Calculations on Ag2HgSiSSe3 (#8) with GGA-PBEsol yield a lowest Γ-point phonon frequency excluding acoustic modes (imaginary reported as negative) of 19.37 cm-1.
With SevenNet-l3i5 (machine-learned potential), we obtain for Ti2MnVPt4 (#65) a lowest Γ-point phonon frequency excluding acoustic modes (imaginary reported as negative) of 12.43 cm-1.
Calculations on CaAu2Ge2 (#139) with GGA-PBEsol yield a formation energy per atom of -0.5 eV per atom.
Calculations on SrSnSeO6 (#149) with GGA-PBEsol (remark: without LO-TO splitting) yield a top zone-centre optical mode of 659 cm-1.